Calculated properties

r2SCAN+rVV10 gives ScAl(OH)6 (R3) a total magnetic moment per atom of 0.00 μ_B/atom.
r²SCAN predicts that BaLu2ZnO5 (Pnma) has a total magnetic moment per atom of 0.00 μ_B/atom.
r²SCAN gives K2VAsO5 (Pmc21) a total magnetic moment per atom of 0.00 μ_B/atom.
GGA-PBE predicts that KFeCl3 (Pnma) has a total magnetic moment per atom of 0.00 μ_B/atom.